DFT results

At the GLLB-SC level, PbGeSeS3 (space group P1, no. 1) (remark: doubtful) shows a hole effective mass (harmonic mean over directions) of 0.510 m₀.
According to DFT-PBEsol, MnRuAs (space group P-62m) (at 6 GPa) has a density of states within about 0.2 eV of the Fermi energy of 0.561 states/eV per atom, a spin polarization near the Fermi level of -24.13 % and a largest local spin magnetic moment μ_spin of 3.457 μ_B.
According to PET-OMat-S (machine-learned potential), HfRuTi2O8 (space group P422) has a stiffness matrix element C11 of 360.3 GPa, a stiffness matrix element C12 of 167.6 GPa, a stiffness matrix element C13 of 136.3 GPa, a stiffness matrix element C33 of 476.4 GPa and a stiffness matrix element C44 of -42.09 GPa.
At the DFT-PBEsol level, MgZnGa (space group I-4m2) shows an average volume per atom of 20.7 Å3/atom.